Calculated properties

| Formula | Symmetry | System | Theory | Machine learning force field (MLFF) energy of nondissociative H₂ adsorption at MLFF-relaxed geometries [eV] |
|---|---|---|---|---|
| Ca₁₆Bi₁₂Sc₁₅NbS₂₀ | #160 | (011̄8)-oriented surface | PET-MAD | -0.23 |
| HgZn₃₄PtTe₃₆ | #25 | (0 1 0)-oriented surface | PET-MAD | -0.06 |
| In₂Nb₃Mo₃O₁₂ | #25 | (1 0 0)-oriented surface | PET-MAD | -0.16 |
| MgNiSi | #129 | (0 0 1)-oriented surface | PET-MAD | -0.08 |
| ZrSn₂ | #70 | (3 1 1)-oriented surface | PET-MAD | -0.41 |